Formula	Symmetry	Case	Theory	Mean atomic volume [Å3/atom]
ordered Hg0.5Cd0.5Se0.5Te0.5	Pmm2, #25	-4.5% (010) biaxial strain	r2SCAN meta-GGA	30.8
GaO3Y	C2/m, #12	-	MACE-MPA-0 (machine-learned potential)	13.0